{"compound": "tetragonal CsGdTe4", "space_group": "P4/nbm", "method": "HISS", "largest spin moment on one atom [μB]": 7.098}
{"compound": "rhombohedral Bi2AsS", "space_group": "R-3m", "method": "DFT-LDA", "volume [Å³ per atom]": 25}
{"compound": "TaNbCo", "space_group": "Fmmm", "system": "(110) surface, 4.3 Å film", "method": "SOGGA", "work function [eV]": 4.1}
{"compound": "(100)-oriented tetragonal Mo4Cr3 surface", "space_group": "I4/mmm", "system": "7.5 Å slab", "method": "r²SCAN+rVV10", "surface energy [J/m²]": 3.7}
{"compound": "(001)-oriented tetragonal Ta2W3 surface", "space_group": "P4/mmm", "system": "8.0 Å slab", "method": "HSE", "remark": "doubtful: it includes the strain energy of another functional's geometry", "surface energy [J/m²]": 4.8}
{"compound": "tetragonal Ca2Ag3Ga4Al", "space_group": "P-4m2", "system": "neutral Ag monovacancy (V_Ag) (5-fold site), pure-element reservoirs, 30-atom supercell", "method": "r²SCAN", "formation energy [eV]": 0.8}
{"compound": "trigonal YAgS2", "space_group": "P3m1", "method": "r²SCANh", "theoretical band gap [eV]": 3.2}
{"compound": "tetragonal Fe2RhPd", "space_group": "P4/mmm", "system": "neutral Pd antisite on the Fe site (Pd_Fe), 32-site supercell", "method": "GGA-PBEsol", "density of states within about 0.4 eV of the Fermi level [states/eV per atom]": 0.891, "spin polarisation near the Fermi level [%]": 1.10, "net spin moment of the cell [μB]": 2.874, "largest spin moment on one atom [μB]": 2.944}
{"compound": "(010)-oriented orthorhombic K2VCl3F surface", "space_group": "Immm", "system": "12.2 Å slab", "method": "LDA+U", "remark": "not the ground state; doubtful: it includes the strain energy of another functional's geometry", "surface energy [J/m²]": 0.4}
{"compound": "ErV2Ga4", "space_group": "I4/mmm", "system": "(100) surface, 9.8 Å film", "method": "GGA-PBEsol", "mean distance to the nearest neighbour [Å]": 2.603, "distance between the film's outermost nuclei [Å]": 9.112, "shortest distance between two atoms [Å]": 2.401}
{"compound": "(10-11)-oriented rhombohedral Y4SeS2 surface", "space_group": "R-3m", "system": "13.3 Å slab", "method": "r²SCAN", "surface energy [J/m²]": 1.1}
{"compound": "(101)-oriented tetragonal YB2C2 surface", "space_group": "I4/mcm", "system": "6.4 Å slab", "method": "r²SCAN+D3(BJ)", "surface energy [J/m²]": 2.0}